## unsupported (-111) nanosheet comprising 6 cationic layers of m-ZrO2 (P21/c), unpassivated, 44 Å² surface cell containing 2 Nd_Zr and 1 oxygen vacancy, dopants mid-slab
r²SCAN+rVV10 results
remark: not checked against measurements
mean CN_eff(Nd): 7.3
mean neodymium bond length ⟨d⟩: 2.391 Å
⟨q_Bader⟩ of Nd: 2.17 e
minimum Nd–Nd separation: 3.81 Å
shortest Nd–vacancy distance d(Nd–V_O): 1.95 Å
average change in host bond vectors far from the dopant sites: 0.12 Å